the gas-phase reaction NbCl5 + H2O → NbCl4(OH) + HCl / ωB97M(2)//PBE0-D3(BJ) (remark: not checked against measurements) / 298 K reaction enthalpy: -3.2 kJ/mol